Computed values

DFT-HSE06 predicts that La4Co3NiO10 (space group P-1) (remark: doubtful: the cells may be in different spin or electronic states, so their differences needn't come from the stated change) has a mixing enthalpy with respect to C2/c La2Ni2O5 and C2/c La2Co2O5 of 3.360 meV atom⁻¹.